crystal; system; functional; remark; result
hydroxylated monoclinic ZrO₂(1̄11) with 4.5 bridging OH nm⁻²; reaction O-H* + Ru(PhEt)(Et-chd) → O-Ru(Et-chd)(PhEt·H)* (Ru(PhEt)(Et-chd) = (1-ethyl-1,4-cyclohexadiene)(ethylbenzene)ruthenium), 1.33 nm² supercell; rev-vdW-DF2//r2SCAN+rVV10; not checked against measurements; reaction energy (from the separated reactants to the adsorbed products) 0.26 eV
splitting of CH₃C(CH₂)CHC(CH₂)(CH₃)O* into co-products CH₃C(CH)CH₂* and CH₃C(CH₂)O* on the (101̄5) face of ruthenium; -; rev-vdW-DF2; this method missed its lab check; activation barrier from the adsorbed reactant 0.71 eV
Al2O3 on Al0.25Ga0.75N(0001); "O vacancy (charge 0; 2.9 Å into the amorphous Al2O3 from the interface at the N face (000-1) of Al0.25Ga0.75N; nearest its centre are Al at 1.5 Å, Al at 1.5 Å and Al at 2.2 Å) in a stack"; PBEsol on HSE06 geometries; "atoms' shifts narrowly missed their lab check; one small model of the interface; the glass has partly ordered"; "initial-state O 1s binding-energy shift caused by the defect (one atom 2.8 Å from the defect's centre) -0.42 eV; initial-state O 1s binding-energy shift caused by the defect (one atom 2.9 Å from the defect's centre, the lower in value of 2 sorts there) -0.27 eV; initial-state O 1s binding-energy shift caused by the defect (one atom 2.9 Å from the defect's centre, the higher in value of 2 sorts there) -0.20 eV; initial-state O 1s binding-energy shift caused by the defect (one atom 3.0 Å from the defect's centre) -0.20 eV; initial-state O 1s binding-energy shift caused by the defect (one atom 3.1 Å from the defect's centre) 0.06 eV; initial-state O 1s binding-energy shift caused by the defect (one atom 3.2 Å from the defect's centre) 0.01 eV"
structure with 2 atomic layers of bcc tantalum (110) sandwiched between fcc iridium (111) leads; written from the bottom layer up, lattice-matched with 6:5:6 surface cells, strains up to 0.9%, close-packed rows misoriented by 19° at the lower interface and 19° at the upper, upper lead a twin of the lower; DFT (r2SCAN); an idealized interface; "net Bader charge per area of the lower Ir -6.7 e/nm²; net Bader charge per area of the Ta 13.5 e/nm²; net Bader charge per area of the upper Ir -6.8 e/nm²"
an isolated pair of neutral Ge and Zr atoms; lowest electronic state found, head-on collision, by centre-of-mass energy; scalar-relativistic LDA; not checked against measurements; "distance of closest approach (at 1 eV) 1.789 Å; distance of closest approach (at 3 eV) 1.720 Å; distance of closest approach (at 10 eV) 1.569 Å; distance of closest approach (at 30 eV) 1.356 Å; distance of closest approach (at 100 eV) 1.087 Å; distance of closest approach (at 300 eV) 0.839 Å"
heavily Sb-doped ZnO (P6₃mc) at a doping level of 5.9×10²⁰ cm⁻³ (1.39% of Zn replaced); neutral dopants in a periodic supercell, lattice constants fixed at the undoped r2SCAN values, 3m site symmetry, without SOC; LAK on r2SCAN geometries; "the same calculation in HSE06 missed its lab check; another form is close in energy, and other methods may prefer it"; "optical effective mass along c (undoped host with as many electrons in rigid bands) 0.389 m_e; optical effective mass perpendicular to c (undoped host with as many electrons in rigid bands) 0.403 m_e"
Ti-N scission by HBr at an oxidized Ti nitride surface (aqueous, cluster model Ti(OH)₃-NHTi(OH)₃); pathway with the new ligand coordinating to the metal first, 3 additional explicit waters, preformed etchant complex at 1 mol/L; LC-ωPBE-D3(BJ)/SMD//B3LYP-D4; "this method missed its lab check; includes the metal's uptake of water; the metal may hold too few waters; forms with a further bridge, which can be much lower, were left out"; "Gibbs energy of the reactant complex relative to the separated reactants (25 °C) -49.6 kJ/mol; Gibbs energy of the intermediate relative to the separated reactants (with the bond whole and a new group other than water on the metal, 25 °C) -35.1 kJ/mol; Gibbs energy of the second transition state relative to the separated reactants (Ti-N breaks, 25 °C) -13.1 kJ/mol; Gibbs energy of the product complex relative to the separated reactants (25 °C) -79.9 kJ/mol"
amorphous oxide with a metal composition of In:Ga:Zn = 2:2:1; "Zn atom (bonded to 4 O; 3.74 Å from the defect) at interstitial H (charge -1; as a hydroxyl; nearest metals Zn at 2.5 Å, Ga at 2.5 Å, In at 2.8 Å, Zn at 2.8 Å and In at 3.0 Å)"; DFT (r2SCAN); "not checked against measurements; a learned potential made the glass; metals trap two of the electrons, and in HSE06 such forms are almost never as stable as charge +1; without the cell's charged background, about 0.2 eV higher per unit of positive charge; with the core hole its sign may differ"; "initial-state Zn 1s binding-energy shift (relative to its element's mean in the defect-free film) -0.05 eV; initial-state Zn 1s binding-energy shift (relative to the same atom without the defect) -0.04 eV"
gas-phase protolysis Rh(acac)3 + CH3OH → Rh(CH3O)(acac)2 + Hacac; Hacac: acetylacetone (enol), acac: acetylacetonate; transition-state theory with Eckart tunneling on PW6B95-D3(BJ)//ωB97X-D3(BJ); "the same calculation in ωB97M-V missed its lab check on rates; in ωB97M-V at 300 °C it's limited by the products' separation, so only an upper bound; a second search found a slower path, over a saddle"; "log10 of the rate constant in cm³ molecule⁻¹ s⁻¹ (100 °C, high-pressure limit) -26.9; log10 of the rate constant in cm³ molecule⁻¹ s⁻¹ (200 °C, high-pressure limit) -22.8; log10 of the rate constant in cm³ molecule⁻¹ s⁻¹ (300 °C, high-pressure limit) -20.9; log10 of the rate constant in cm³ molecule⁻¹ s⁻¹ (400 °C, high-pressure limit) -19.7"
gas-phase dissociation Ru(allyl)I(CO)⁺ → Ru(allyl)(CO) + I⁺; -; ωB97M-V//ωB97X-D3(BJ); "not checked against measurements; includes a large, rough spin-orbit shift"; dissociation energy at 0 K 5.03 eV
SiMe3Cl adsorbed on amorphous SiO2 with 4.1 OH per nm²; non-dissociative adsorption, θ = 0.69 nm⁻²; r2SCAN+rVV10; "one small patch, and a learned potential made the glass; the surface is metastable, as it has a lower form"; "shortest hydrogen bond (O-H···Cl, from the surface's H to the acceptor) 2.22 Å; largest change in Si-Cl bond length on adsorption 0.069 Å; largest change in Si-C bond length on adsorption -0.011 Å"
a single Si adatom on bare β-Si3N4(0001); -; HSE06//r2SCAN+rVV10; "the same calculation in r2SCAN+rVV10 missed its lab check on barriers; the adatom is metastable, as it's lower once it enters or rearranges the surface; it may sink or react before it hops; the surface is metastable, as it has a lower form"; hopping diffusion barrier in the easiest direction 1.340 eV